When tetragonal TiNbCN in #123 is calculated with DFT-PBE, the electronic density of states near the Fermi level (within about 0.2 eV) is 0.364 states/eV per atom and the Fermi-surface average of vF is 7.501 10⁵ m/s.

We ran rev-vdW-DF2 on trigonal Ge2Au2Te5 in #164 (in the unit cell of Ge2V2Te5) and found that its electronic density of states near the Fermi level (within about 0.2 eV) is 0.471 states/eV per atom.

When Re2Pt2SnSb in R3m is calculated with PW91, the electronic density of states near the Fermi level (within about 0.2 eV) is 1.010 states/eV per atom, the spin polarisation in the vicinity of the Fermi level is -4.03 % and the highest spin magnetic moment among all atomic sites is 1.375 Bohr magnetons.

When tetragonal LiPbN in #131 (under an applied pressure of 6 GPa) is calculated with RPBE, the electronic density of states near the Fermi level (within about 0.2 eV) is 0.236 states/eV per atom.

When orthorhombic Ti3MoCN3 in #38 (-1% equibiaxial strain in (001)) is calculated with DFT-PBEsol, the electronic density of states near the Fermi level (within about 0.2 eV) is 0.334 states/eV per atom, the strain energy Es is 4.659 meV/atom and the mean biaxial stress (tension positive) is -7.757 GPa.

When rhombohedral lanthanum orthoferrite in #167 (ISPIN = 1) is calculated with DFT (LDA), the electronic density of states near the Fermi level (within about 0.2 eV) is 1.218 states/eV per atom.

We ran GFN1-xTB (tight binding) on a 2D sheet of Nb2MoReSeS7 (biaxial strain ε∥ = +3%) and found that its electronic density of states near the Fermi level (within about 0.2 eV) is 0.503 states/eV per atom, its strain energy Es is 14.11 meV/atom and its mean in-plane 2D stress (positive = tensile) is 2.381 N/m.

When trigonal HfPtVTe6 in #156 is calculated with optB88-vdW, the electronic density of states near the Fermi level (within about 0.2 eV) is 0.499 states/eV per atom, the spin polarisation in the vicinity of the Fermi level is 52.33 % and the highest spin magnetic moment among all atomic sites is 1.859 Bohr magnetons.

When tetragonal SrAl4 in #139 is calculated with PBE+D3(BJ), the electronic density of states near the Fermi level (within about 0.2 eV) is 0.229 states/eV per atom.

When cubic LaPb3 in #221 is calculated with DFT (LDA), the electronic density of states near the Fermi level (within about 0.2 eV) is 0.680 states/eV per atom, the Voigt–Reuss–Hill shear modulus is 24.84 GPa, the modulus of elasticity (Hill average) is 65.43 GPa, the C11 is 80.56 GPa, the C12 is 49.03 GPa and the C44 is 33.70 GPa.

When trigonal SnSi5 in #156 (in the unit cell of GeSi5) is calculated with DFT-r2SCAN, the electronic density of states near the Fermi level (within about 0.2 eV) is 0.059 states/eV per atom, the Voigt–Reuss–Hill shear modulus is 55.63 GPa, the modulus of elasticity (Hill average) is 144.0 GPa, the C11 is 193.9 GPa, the C12 is 82.12 GPa and the C13 is 68.42 GPa.

We ran optB88-vdW on MgCd2Zn2Se5 in C2/m (remark: doubtful) and found that its electronic density of states near the Fermi level (within about 0.2 eV) is 0.140 states/eV per atom.

When Hf3Zr2C2N3 in Cm (+1.5% biaxial strain in the (100) plane) is calculated with DFT-PBE, the electronic density of states near the Fermi level (within about 0.2 eV) is 0.248 states/eV per atom, the strain energy Es is 8.771 meV/atom and the mean biaxial stress (tension positive) is 7.612 GPa.

We ran DFT-PBEsol on a sheet of NbWTe4 and found that its electronic density of states near the Fermi level (within about 0.2 eV) is 0.672 states/eV per atom and its average two-dimensional elastic modulus E2D is 58.85 N/m.

We ran DFT-PBEsol on rhombohedral Ga3Pb2S2 in #166 and found that its electronic density of states near the Fermi level (within about 0.2 eV) is 0.558 states/eV per atom.

When zinc-blende FeN in F-43m (+0.8% uniaxial strain along [110]) is calculated with DFT-r2SCAN, the electronic density of states near the Fermi level (within about 0.2 eV) is 0.540 states/eV per atom and the Fermi-surface average of vF is 4.132 10⁵ m/s.